## amorphous InGaZnO₄ capped with amorphous HfO₂, Si on Ga's site with added H (charge +2; 2.6 Å into the amorphous InGaZnO4 from the interface; nearest its centre are O at 0.9 Å, H at 1.3 Å and Si at 1.3 Å) in a stack
PBEsol on HSE06 geometries results
remark: atoms' shifts narrowly missed their lab check; one small model of the interface; includes a wider rearrangement of the stack
initial-state Zn 2p binding-energy shift caused by the defect (one atom 3.8 Å from the defect's centre): -0.23 eV
initial-state O 1s binding-energy shift caused by the defect (one atom 3.9 Å from the defect's centre): -0.02 eV
initial-state O 1s binding-energy shift caused by the defect (one atom 4.0 Å from the defect's centre): 0.22 eV
initial-state Hf 4f binding-energy shift caused by the defect (one atom 4.1 Å from the defect's centre): -0.15 eV
initial-state Ga 2p binding-energy shift caused by the defect (one atom 4.2 Å from the defect's centre): 0.22 eV